Computed values

- tetragonal W2NiAl5 [P4/mmm]: DFT (PBEsol) (remark: doubtful) mean density of states in a window of roughly ±0.4 eV centred on EF 0.485 states/eV per atom, degree of spin polarisation around EF -11.49 %
- monoclinic Ti3W3C5 [Cm], Hf dopant on a Ti site (site 1 of 2), 1 in 9: r2SCAN meta-GGA mean density of states in a window of roughly ±0.4 eV centred on EF 0.342 states/eV per atom
- trigonal Ga3PAsSb [P3m1], neutral vacant As site, 24-atom cell: DFT-LDA mean density of states in a window of roughly ±0.4 eV centred on EF 0.223 states/eV per atom
- LuLaTe6, neutral vacant La site in a sheet, 32-atom cell: DFT (PBE) (remark: doubtful) mean density of states in a window of roughly ±0.4 eV centred on EF 0.445 states/eV per atom
- trigonal ScZr [P3m1]: rSCAN mean density of states in a window of roughly ±0.4 eV centred on EF 1.280 states/eV per atom
- C49 TiSi2, Ga dopant on a Si site (12-fold site), 25% Ga: DFT (PBEsol) mean density of states in a window of roughly ±0.4 eV centred on EF 0.333 states/eV per atom
- Hf3VN4 [C2/m]: DFT (PBE) mean density of states in a window of roughly ±0.4 eV centred on EF 0.445 states/eV per atom
- tetragonal Nb5Te4 [I4/m], neutral native Te interstitial, 27-atom cell: DFT (PBEsol) mean density of states in a window of roughly ±0.4 eV centred on EF 0.635 states/eV per atom
- Mn3SeTe2 [P-3m1]: DFT (PBEsol) mean density of states in a window of roughly ±0.4 eV centred on EF 0.727 states/eV per atom, degree of spin polarisation around EF -36.68 %, maximum local spin moment 3.940 μB
- TaGe2 [P6222]: rSCAN mean density of states in a window of roughly ±0.4 eV centred on EF 0.315 states/eV per atom
- orthorhombic ordered W0.5Mo0.5C [Pmm2]: DFT (PBEsol) mean density of states in a window of roughly ±0.4 eV centred on EF 0.192 states/eV per atom
- trigonal VTaNbC3 [P3m1]: DFT-LDA mean density of states in a window of roughly ±0.4 eV centred on EF 0.439 states/eV per atom
- PtAu4 [R-3m]: DFT (PBEsol) mean density of states in a window of roughly ±0.4 eV centred on EF 0.369 states/eV per atom
- Cu3Au-type ScPt3: DFT (PBE) mean density of states in a window of roughly ±0.4 eV centred on EF 0.602 states/eV per atom
- Mo4SSeTe6, neutral Te antisite on the Mo site (next to 2 Mo, 1 Se and 5 Te) in a sheet, 24-atom cell: r2SCAN meta-GGA mean density of states in a window of roughly ±0.4 eV centred on EF 0.360 states/eV per atom
- tetragonal Ir3Rh [I4/mmm], neutral Rh antisite on the Ir site (site 1 of 2), 32-atom cell: DFT (PBE) mean density of states in a window of roughly ±0.4 eV centred on EF 1.022 states/eV per atom